According to PBEsol (partly with r2SCAN force constants) + T-matrix and Boltzmann transport, a Se$_{\mathrm{O}}$ center in c-In$_2$O$_3$ (charge +4, Se relaxed off the site, like an interstitial beside a vacancy, no free-carrier scattering, 1e20 defects/cm³) (remark: the same calculation in r2SCAN missed its lab check on dopants that give free carriers) has an average phonon-defect relaxation rate 1/τ at 0.5 THz, mass mismatch only of 0.0052 ns⁻¹, an average phonon-defect relaxation rate 1/τ at 1 THz, mass mismatch only of 0.085 ns⁻¹, an average phonon-defect relaxation rate 1/τ at 1.5 THz, mass mismatch only of 0.47 ns⁻¹, an average phonon-defect relaxation rate 1/τ at 2 THz, mass mismatch only of 1.8 ns⁻¹, an average phonon-defect relaxation rate 1/τ at 3 THz, mass mismatch only of 6.5 ns⁻¹ and an average phonon-defect relaxation rate 1/τ at 4 THz, mass mismatch only of 11 ns⁻¹. According to r2SCAN + T-matrix and Boltzmann transport, an Ir$_{\mathrm{Ga}}$ center in beta-Ga$_2$O$_3$ in No. 12 (octahedral Ga site, neutral, 1e20 defects/cm³) (remark: this method missed its lab check; the longest shear waves are probably too slow) has an average phonon-defect relaxation rate 1/τ at 1 THz, mass mismatch only of 0.30 ns⁻¹. At the r2SCAN + T-matrix and Boltzmann transport level, a vanadium substitutional on Al in alpha-Al$_2$O$_3$ (charge +2, no free-carrier scattering, 1e20 defects/cm³) (remark: this method missed its lab check on dopants that give free carriers) shows an average phonon-defect relaxation rate 1/τ at 2 THz, mass mismatch only of 0.060 ns⁻¹, an average phonon-defect relaxation rate 1/τ at 3 THz, mass mismatch only of 0.37 ns⁻¹, an average phonon-defect relaxation rate 1/τ at 4 THz, mass mismatch only of 1.5 ns⁻¹, an average phonon-defect relaxation rate 1/τ at 6 THz, mass mismatch only of 22 ns⁻¹, an average phonon-defect relaxation rate 1/τ at 8 THz, mass mismatch only of 60 ns⁻¹ and an average phonon-defect relaxation rate 1/τ at 12 THz, mass mismatch only of 30 ns⁻¹. At the r2SCAN + T-matrix and Boltzmann transport level, a Pd$_{\mathrm{Al}}$ center in AlN (charge -3, no free-carrier scattering, 1e20 defects/cm³) (remark: this method missed its lab check on dopants that give free carriers) shows an average phonon-defect relaxation rate 1/τ at 2 THz, mass mismatch only of 1.3 ns⁻¹, an average phonon-defect relaxation rate 1/τ at 3 THz, mass mismatch only of 11 ns⁻¹, an average phonon-defect relaxation rate 1/τ at 4 THz, mass mismatch only of 83 ns⁻¹, an average phonon-defect relaxation rate 1/τ at 6 THz, mass mismatch only of 170 ns⁻¹, an average phonon-defect relaxation rate 1/τ at 8 THz, mass mismatch only of 59 ns⁻¹ and an average phonon-defect relaxation rate 1/τ at 12 THz, mass mismatch only of 67 ns⁻¹. At the r2SCAN + T-matrix and Boltzmann transport level, As on O's site in monoclinic HfO2 in P21/c (threefold O site, charge +1, As relaxed off the site, like an interstitial beside a vacancy, no free-carrier scattering, 1e20 defects/cm³) (remark: this method missed its lab check on dopants that give free carriers; the host's anharmonic force constants fit less well than usual) shows an average phonon-defect relaxation rate 1/τ at 1.5 THz, mass mismatch only of 0.18 ns⁻¹, an average phonon-defect relaxation rate 1/τ at 2 THz, mass mismatch only of 0.73 ns⁻¹, an average phonon-defect relaxation rate 1/τ at 3 THz, mass mismatch only of 19 ns⁻¹, an average phonon-defect relaxation rate 1/τ at 4 THz, mass mismatch only of 14 ns⁻¹, an average phonon-defect relaxation rate 1/τ at 6 THz, mass mismatch only of 27 ns⁻¹ and an average phonon-defect relaxation rate 1/τ at 8 THz, mass mismatch only of 42 ns⁻¹. According to PBEsol (partly with r2SCAN force constants) + T-matrix and Boltzmann transport, a W$_{\mathrm{Zn}}$ center in rhombohedral GaInZnO$_4$ in No. 160 (ordered model, charge +4, no free-carrier scattering, 1e20 defects/cm³) (remark: the same calculation in r2SCAN missed its lab check on dopants that give free carriers; the real, disordered material conducts heat much less well) has an average phonon-defect relaxation rate 1/τ at 1.5 THz, mass mismatch only of 4.4 ns⁻¹. According to PBEsol (partly with r2SCAN force constants) + T-matrix and Boltzmann transport, an In$_{\mathrm{Zn}}$ center in ZnTe (charge +1, no free-carrier scattering, 1e20 defects/cm³) (remark: the same calculation in r2SCAN missed its lab check on dopants that give free carriers; the change in the bonds probably reaches beyond the atoms calculated) has an average phonon-defect relaxation rate 1/τ at 0.5 THz, mass mismatch only of 0.017 ns⁻¹, an average phonon-defect relaxation rate 1/τ at 1 THz, mass mismatch only of 0.73 ns⁻¹, an average phonon-defect relaxation rate 1/τ at 1.5 THz, mass mismatch only of 10 ns⁻¹ and an average phonon-defect relaxation rate 1/τ at 2 THz, mass mismatch only of 6.5 ns⁻¹. According to HSE06 (partly with r2SCAN force constants) + T-matrix and Boltzmann transport, a Cu-on-B substitution in cubic boron phosphide (charge -2, no free-carrier scattering, 1e20 defects/cm³) (remark: the same calculation in r2SCAN missed its lab check on dopants that give free carriers; from a small supercell, whose images affect the defect strongly) has an average phonon-defect relaxation rate 1/τ at 1.5 THz, mass mismatch only of 0.11 ns⁻¹, an average phonon-defect relaxation rate 1/τ at 2 THz, mass mismatch only of 0.37 ns⁻¹, an average phonon-defect relaxation rate 1/τ at 3 THz, mass mismatch only of 2.5 ns⁻¹, an average phonon-defect relaxation rate 1/τ at 4 THz, mass mismatch only of 14 ns⁻¹, an average phonon-defect relaxation rate 1/τ at 6 THz, mass mismatch only of 220 ns⁻¹ and an average phonon-defect relaxation rate 1/τ at 8 THz, mass mismatch only of 85 ns⁻¹. At the PBEsol (partly with r2SCAN force constants) + T-matrix and Boltzmann transport level, a Ti$_{\mathrm{B}}$ center in c-BAs (charge -1, 2 unpaired electrons, Ti relaxed off the site, like an interstitial beside a vacancy, no free-carrier scattering, 1e20 defects/cm³) (remark: the same calculation in r2SCAN missed its lab check on dopants that give free carriers; leaves out scattering by the defect's spin or reorientation; from a small supercell, whose images affect the defect strongly; sensitive to a small gap between the defect's levels) shows an average phonon-defect relaxation rate 1/τ at 1.5 THz, mass mismatch only of 0.066 ns⁻¹, an average phonon-defect relaxation rate 1/τ at 2 THz, mass mismatch only of 0.23 ns⁻¹, an average phonon-defect relaxation rate 1/τ at 3 THz, mass mismatch only of 1.8 ns⁻¹, an average phonon-defect relaxation rate 1/τ at 4 THz, mass mismatch only of 12 ns⁻¹, an average phonon-defect relaxation rate 1/τ at 6 THz, mass mismatch only of 9.6 ns⁻¹ and an average phonon-defect relaxation rate 1/τ at 8 THz, mass mismatch only of 3.4 ns⁻¹. At the PBEsol (partly with r2SCAN force constants) + T-matrix and Boltzmann transport level, a Mn$_{\mathrm{Zn}}$ center in ZnO (neutral, 5 unpaired electrons, 1e20 defects/cm³) (remark: the same calculation in r2SCAN missed its lab check; leaves out scattering by the defect's spin or reorientation; the longest shear waves are probably too slow) shows an average phonon-defect relaxation rate 1/τ at 0.5 THz, mass mismatch only of 0.00032 ns⁻¹ and an average phonon-defect relaxation rate 1/τ at 1 THz, mass mismatch only of 0.0049 ns⁻¹.